First-principles data

SevenNet-0 (machine-learned potential) predicts that the Sn_{Ga} defect (site 4 of 4) in monoclinic Al4 As5 Ga4 P3 [Pm, monoclinic] (1/8 substitution) has a substitution energy of 0.69 eV.

PET-MAD-S 1.6 (machine-learned potential) predicts that Bi substituting for Sn in Sn2CSi [P-4m2] (1 in 16) has a substitution energy of 1.08 eV.

MACE-MPA-0 (machine-learned potential) predicts that the Te_{Sb} defect (site 2 of 4) in rhombohedral Ga3 In1 Sb4 [R3m, rhombohedral] (1/16 substitution) has a substitution energy of -0.16 eV.

PBE gives F substituting for O (site 1 of 4) in MgZn3O4 [P3m1] (1 in 16) a substitution energy of 0.08 eV.

r2SCAN predicts that the Co_{Ni} defect (6-fold site) in tetragonal Ni3 S4 [I41/amd, tetragonal] (1/12 substitution) (remark: doubtful: it includes the strain energy of another functional's geometry) has a substitution energy of -0.41 eV.

SevenNet-0 (machine-learned potential) gives the Pb_{In} defect in rhombohedral As1 Fe4 In1 Ti2 [R-3m, rhombohedral] (1/4 substitution) a substitution energy of 1.03 eV.

LDA predicts that the Zn_{Ga} defect (site 1 of 2) in trigonal Ga1 In1 Se2 [P3m1, trigonal] (1/8 substitution) (remark: doubtful: it includes the strain energy of another functional's geometry) has a substitution energy of 0.38 eV.

LAK predicts that N substituting for O (next to 2 Zr) in HfZrO4 [P-4m2] (1 in 16) (remark: doubtful: it includes the strain energy of another functional's geometry) has a substitution energy of 5.75 eV.

rev-vdW-DF2 predicts that the Ga_{Ge} defect in rhombohedral Bi2 Ge1 Te4 [R-3m, rhombohedral] (1/4 substitution) has a substitution energy of -0.07 eV.

PBE+D3(BJ) gives the Ge_{Sb} defect (next to 2 S, 1 Se and 3 Te) in monoclinic S1 Sb2 Se1 Te1 [P2/m, monoclinic] (1/16 substitution) (remark: doubtful) a substitution energy of 0.16 eV.

LDA predicts that the N_{O} defect (site 6 of 6) in tetragonal O9 Pb3 Ti2 Zr1 [P4mm, tetragonal] (1/18 substitution) (remark: doubtful: it includes the strain energy of another functional's geometry) has a substitution energy of 4.88 eV.

r2SCAN predicts that the In_{Sn} defect in trigonal C1 Ge4 Sn1 [P3m1, trigonal] (1/4 substitution) has a substitution energy of -0.17 eV.

rev-vdW-DF2 gives the Bi_{Sn} defect in α-SnO [P4/nmm, tetragonal] (1/16 substitution) a substitution energy of 1.41 eV.

MACE-MPA-0 (machine-learned potential) predicts that the O_{C} defect in cubic C3 N6 Na5 [Im-3m, cubic] (1/6 substitution) has a substitution energy of 2.93 eV.

LDA gives the Bi_{W} defect in trigonal Mo1 Se3 Te1 W1 [P3m1, trigonal] (1/4 substitution) (remark: doubtful: it includes the strain energy of another functional's geometry) a substitution energy of 4.25 eV.

PBEsol predicts that Si substituting for Al in Sc2AlN3 [P-3m1] (1 in 4) has a substitution energy of 1.31 eV.

LDA predicts that the Te_{Br} defect in orthorhombic Br2 Cl3 Cs3 I1 Rb3 [Cmm2, orthorhombic] (1/6 substitution) (remark: doubtful: it includes the strain energy of another functional's geometry) has a substitution energy of 3.47 eV.

PBE gives the Cl_{S} defect (site 4 of 5) in monoclinic S1 Zn1 [Cm, monoclinic] (1/15 substitution) (remark: doubtful) a substitution energy of 1.54 eV.

PET-OMat-S (machine-learned potential) predicts that substitutional vanadium on the molybdenum site in trigonal C1 Mo1 N1 Ti1 [P3m1, trigonal] (1/9 substitution) has a substitution energy of -0.67 eV.

SevenNet-l3i5 (machine-learned potential) predicts that the Sn_{In} defect in tetragonal Al1 In1 N2 [I-42d, tetragonal] (1/8 substitution) has a substitution energy of 0.62 eV.

r2SCAN gives the Ru_{Ti} defect in triclinic Hf3 N6 Ti2 Zr1 [P-1, triclinic] (1/4 substitution) a substitution energy of 4.63 eV.

LDA gives the N_{O} defect in cubic O1 S1 Zr1 [P213, cubic] (1/8 substitution) a substitution energy of 4.83 eV.

SevenNet-l3i5 (machine-learned potential) gives the F_{O} defect in Föppl-structure LiO (1/16 substitution) a substitution energy of -2.15 eV.

optB88-vdW predicts that Cd substituting for In (site 3 of 3) in In3AlO6 [R3] (1 in 12) (remark: doubtful: it includes the strain energy of another functional's geometry) has a substitution energy of 2.56 eV.

PBE+D3 gives the Sn_{Ga} defect (next to 4 As) in orthorhombic Al1 As2 Ga2 N1 [Imm2, orthorhombic] (1/10 substitution) (remark: doubtful: it includes the strain energy of another functional's geometry) a substitution energy of 1.04 eV.

PBE gives Cd substituting for Al in CuAlSn2O6 [R3] (1 in 4) a substitution energy of 4.30 eV.

PET-OMat-S (machine-learned potential) predicts that the Fe_{Ni} defect in rhombohedral Ni1 Sb2 Sn1 [R3m, rhombohedral] (1/7 substitution) has a substitution energy of 0.89 eV.

MACE-MPA-0 (machine-learned potential) gives the Cu_{Ag} defect in tetragonal Ag1 Au1 La2 Sb4 [P-4m2, tetragonal] (1/4 substitution) a substitution energy of 0.18 eV.

MACE-MPA-0 (machine-learned potential) gives the S_{As} defect in monoclinic As1 K2 Mg2 Sb1 [C2/c, monoclinic] (1/4 substitution) a substitution energy of -0.99 eV.

LDA gives the Ge_{Ga} defect (site 5 of 5) in trigonal Al1 Ga5 N6 [P3m1, trigonal] (1/20 substitution) (remark: doubtful: it includes the strain energy of another functional's geometry) a substitution energy of 2.16 eV.

vdW-DF2 gives Ni substituting for Pd in CsCl-type LiPd [Pm-3m] (1 in 16) (remark: doubtful: it includes the strain energy of another functional's geometry) a substitution energy of 1.15 eV.

SevenNet-l3i5 (machine-learned potential) gives Cd substituting for Al in AlGa3As4 [Pm-3m] (1 in 4) a substitution energy of 0.56 eV.